Simulation summary

Formula  Space group  System  Method  Remark  Average DOS within approximately ±0.2 eV of the Fermi level [states/eV per atom]
Ni2CuZn  Fm-3m  (110) surface, 4.0 Å film  DFT (PBE)  doubtful  0.949